First-principles data

We ran DFT (r2SCAN) on a Ga atom (bonded to 4 O at 1.84 to 1.87 Å) in amorphous oxide with a metal composition of In:Ga:Zn = 1:3:6 (quenched sample no. 4, free of defects) (remark: such values missed their lab check; a learned potential made the glass) and found that its ⁷¹Ga quadrupolar coupling constant C_Q is -8.7 MHz and its η_Q is 0.60.

When a Ga atom (bonded to 4 O at 1.83 to 1.88 Å) (the lower in coupling of 2 such) in amorphous InGaZnO4 of low density (4.75 g/cm³) (defect-free, quenched sample 3) is calculated with LAK on r²SCAN geometries (remark: such values missed their lab check; a learned potential made the glass), the ⁷¹Ga quadrupolar coupling constant C_Q is -9.4 MHz.

When a Ga atom (with a share of the trapped electrons; neighbours O at 1.88, 1.94, 1.95 and 2.14 Å; nearest metal In at 2.80 Å; 1.66 Å from the defect) at an O vacancy (charge 0; the missing O was bonded to 1 In, 1 Ga and 2 Zn; nearest metals Ga at 1.7 Å, In at 1.9 Å, Zn at 2.0 Å, Zn at 2.6 Å and Ga at 2.8 Å) in amorphous In-Ga-Zn oxide (In:Ga:Zn = 2:1:3) is calculated with HSE06 on r²SCAN geometries (remark: such values missed their lab check; a learned potential made the glass; it may ionize in a larger cell), the ⁷¹Ga quadrupolar coupling constant C_Q is -12.6 MHz and the η_Q is 0.46.

We ran LAK on r²SCAN geometries on a Ga atom (bonded to 5 O; to 4 O without the defect; 3.65 Å from the defect) at an O vacancy holding one H (charge +1; as H on metal; the missing O was bonded to 1 In, 1 Ga and 2 Zn; nearest metals In at 1.9 Å, Zn at 2.0 Å, Zn at 2.1 Å, Ga at 2.2 Å and Ga at 3.6 Å) in amorphous oxide with a metal composition of In:Ga:Zn = 2:1:1 (remark: such values missed their lab check; a learned potential made the glass) and found that its ⁷¹Ga quadrupolar coupling constant C_Q is -9.3 MHz.

When a Ga atom (bonded to 4 O; 3.41 Å from the defect) at an O vacancy holding one H (charge -1; as H on metal; the missing O was bonded to 4 Zn; nearest metals Zn at 1.9 Å, Zn at 2.1 Å, Zn at 2.1 Å, Zn at 2.8 Å and Zn at 3.0 Å) in amorphous oxide with a metal composition of In:Ga:Zn = 1:1:4 is calculated with LAK on r²SCAN geometries (remark: such values missed their lab check; a learned potential made the glass; it may ionize in a larger cell; metals trap two of the electrons, and in HSE06 such forms are almost never as stable as charge +1), the ⁷¹Ga quadrupolar coupling constant C_Q is -14.6 MHz.

We ran DFT (r2SCAN) on a Ga atom (bonded to 5 O; 2.99 Å from the defect) at interstitial H (charge +1; as a hydroxyl; nearest metals Ga at 2.4 Å, Ga at 2.5 Å, Ga at 3.0 Å, Ga at 3.3 Å and Ga at 3.4 Å) in a-Ga2O3 (remark: such values missed their lab check; a learned potential made the glass) and found that its ⁷¹Ga quadrupolar coupling constant C_Q is 12.6 MHz and its η_Q is 0.52.

We ran HSE06 on r²SCAN geometries on a Ga atom (bonded to 5 O; to 4 O without the defect; 2.06 Å from the defect) at an O vacancy (charge 0; the missing O was bonded to 1 In and 2 Ga; nearest metals In at 1.6 Å, Ga at 1.7 Å, Ga at 2.1 Å, Ga at 3.5 Å and Ga at 3.7 Å) in amorphous oxide with a metal composition of In:Ga:Zn = 1:2:1 (remark: such values missed their lab check; a learned potential made the glass) and found that its ⁷¹Ga quadrupolar coupling constant C_Q is 22.7 MHz.

We ran HSE06 on r²SCAN geometries on a Ga atom (bonded to 4 O at 1.83 to 1.87 Å) in amorphous oxide with a metal composition of In:Ga:Zn = 1:3:2 (quenched sample no. 4, free of defects) (remark: such values missed their lab check; a learned potential made the glass) and found that its ⁷¹Ga quadrupolar coupling constant C_Q is -13.0 MHz.

We ran LAK on r²SCAN geometries on a Ga atom (bonded to 4 O at 1.82 to 1.87 Å) (the higher in coupling of 2 such) in amorphous oxide with a metal composition of In:Ga:Zn = 1:1:2 (quenched sample no. 6, free of defects) (remark: such values missed their lab check; a learned potential made the glass; the sign means little, as η is near 1) and found that its ⁷¹Ga quadrupolar coupling constant C_Q is 14.4 MHz.

When a Ga atom (bonded to 5 O; 3.69 Å from the defect) at an O vacancy holding one H (charge +1; as H on metal; the missing O was bonded to 3 Ga; nearest metals Ga at 2.0 Å, Ga at 2.2 Å, Ga at 2.7 Å, Ga at 3.0 Å and Ga at 3.3 Å) in a-InGaO (In:Ga = 1:5) is calculated with LAK on r²SCAN geometries (remark: such values missed their lab check; a learned potential made the glass; includes a lasting rearrangement of the glass), the ⁷¹Ga quadrupolar coupling constant C_Q is -9.2 MHz.

When a Ga atom (bonded to 4 O at 1.80 to 1.89 Å) (the higher in coupling of 2 such) in amorphous oxide with a metal composition of In:Ga:Zn = 2:2:1 (quenched sample no. 4, free of defects) is calculated with DFT (r2SCAN) (remark: such values missed their lab check; a learned potential made the glass), the ⁷¹Ga quadrupolar coupling constant C_Q is -16.6 MHz and the η_Q is 0.58.

We ran LAK on r²SCAN geometries on a Ga atom (bonded to 4 O at 1.79 to 1.86 Å) in a-GaZnO (Ga:Zn = 1:2) (quenched sample no. 2, free of defects) (remark: such values missed their lab check; a learned potential made the glass) and found that its ⁷¹Ga quadrupolar coupling constant C_Q is -11.7 MHz.